HoV6Sn6 (P6/mmm) by r2SCAN -> 400–700 nm absorption cross section per volume of a sphere in water in the small-particle limit 14 μm²/μm³, 700–1350 nm absorption cross section per volume of a sphere in water in the small-particle limit 5.6 μm²/μm³
Cs3Y2I9 (P6_3/mmc) by r2SCAN+rVV10 shifted to the HSE06 gap -> E_onset (direct absorption, α = 1/μm) 3.72 eV, theoretical absorption threshold measured from the band-gap energy 0.28 eV, E_onset (direct absorption, α = 10/μm) 4.12 eV, α_dir(589 nm) 0.00 per μm, ideal PCE at 0.5 μm absorber thickness (direct transitions only) 0.5 %
V2Mn3Ga (Cmmm) by r2SCAN -> reflectance (λ = 450 nm) 50 %, reflectance (λ = 550 nm) 50 %, reflectance (λ = 633 nm) 50 %, reflectance (λ = 650 nm) 50 %
BaMg2AuGa (I4mm) by r2SCAN -> DOS at EF 0.73 per eV per atom
Ca9Y3Co4O24 (P1) by r2SCAN+U -> stiffness matrix element C45 -5.0 GPa, stiffness matrix element C46 -4.5 GPa, stiffness matrix element C56 -3.9 GPa
Ti4Ga5Al (P4/m) by r2SCAN -> mean Ti Bader volume 11.8 Å³, mean Ga Bader volume 18.8 Å³, mean Al Bader volume 14.9 Å³
CoPtZnAl (F-43m) by r2SCAN -> first-neighbor distance r(Co–Al) 2.58 Å, first-neighbor distance r(Co–Zn) 2.58 Å, first-neighbor distance r(Pt–Zn) 2.58 Å
TaO2At (Cmcm) by r2SCAN+rVV10 shifted to the HSE06 gap -> refractive index extrapolated to infinite wavelength 2.69, high-frequency dielectric constant 7.25, refractive index at a wavelength of 589 nm 2.78, zero-frequency electronic birefringence Δn(0) 0.049, birefringence (λ = 589 nm) 0.847, E_onset (direct absorption, α = 1/μm) 1.43 eV
ZrVS4 (C2/m) by r2SCAN+rVV10 -> mean Zr Bader volume 12.0 Å³, mean V Bader volume 9.1 Å³, mean S Bader volume 25.2 Å³
Ba2SnTeS5 (Cmc2_1) by r2SCAN+rVV10 -> number of 5p electrons per barium atom in filled states 6.0, EF-referenced center of mass of the occupied Ba 5p partial DOS -13.16 eV, number of 5s electrons per tin atom in filled states 1.4, EF-referenced center of mass of the occupied Sn 5s partial DOS -7.87 eV, number of 5p electrons per tin atom in filled states 2.0, number of 5s electrons per tellurium atom in filled states 1.9
Y5Ru4Ag (P4/mmm) by r2SCAN -> interband part of Im ε(ω) at a photon energy of 3 eV 9.5, interband part of Im ε(ω) at a photon energy of 5 eV 9.0
KNaCoCl4 (P21/m) by r2SCAN+U+rVV10 -> first-neighbor distance r(Co–Cl) 2.25 Å, first-neighbor distance r(Na–Cl) 2.78 Å, first-neighbor distance r(K–Cl) 3.01 Å